formula	space group	system	functional	remark	change in the rigid work of separation per Cd atom (from the pure crystal's) [eV]	peak traction (in rigid separation) [GPa]	relative change in the peak traction (from the pure crystal's) [%]
cubic metallic rhodium (Rh)	Fm-3m, cubic	decohesion at a (111) layer of cadmium atoms substituting for rhodium, 1 Cd per 4 primitive in-plane unit cells (planar density 4.0 × 10¹⁴ cm⁻²), electrically neutral cell, fracture plane between layers initially 2.19 Å apart	r²SCAN	not checked against measurements; r2SCAN probably overstates the clean faces' magnetism	-0.80	30.3	-12.2